1. cubic CoSi2 [Fm-3m, No. 225], fluorite-type structure, in uniaxial strain normal to (110), lateral lattice held: DFT (PBEsol) (remark: not checked against measurements; in r2SCAN an instability sets in before the peak) ideal strength under uniaxial strain (first maximum of the true stress) 32.5 GPa, nominal tensile strain at the stress maximum 24 %
2. rhombohedral NbLiO3 [R3c, No. 161], LiNbO3-type structure, in uniaxial strain normal to (11-20), lateral lattice held: RPBE (remark: not checked against measurements) ideal strength under uniaxial strain (first maximum of the true stress) 5.38 GPa, nominal tensile strain at the stress maximum 5.2 %
3. cubic GaAs [F-43m, No. 216], in uniaxial strain normal to (110), lateral lattice held: HSE06 on r2SCAN geometries (remark: not checked against measurements) theoretical strength in uniaxial strain estimated at the r2SCAN peak-stress strain 15.0 GPa
4. cubic AlRu [Pm-3m, No. 221], in uniaxial strain normal to (110), lateral lattice held: DFT (PBEsol) (remark: not checked against measurements; in r2SCAN an instability sets in before the peak) ideal strength under uniaxial strain (first maximum of the true stress) 38.3 GPa, nominal tensile strain at the stress maximum 27 %
5. rhombohedral TaLiO3 [R3c, No. 161], LiNbO3-type structure, in uniaxial strain normal to (10-10), lateral lattice held: DFT (PBEsol) (remark: not checked against measurements) ideal strength under uniaxial strain (first maximum of the true stress) 12.6 GPa, nominal tensile strain at the stress maximum 8.2 %
6. hexagonal Si3N4 [P6_3/m, No. 176], β-Si3N4-type structure, in uniaxial strain normal to (11-20), lateral lattice held: HSE06 on r2SCAN geometries (remark: not checked against measurements) theoretical strength in uniaxial strain estimated at the r2SCAN peak-stress strain 59.8 GPa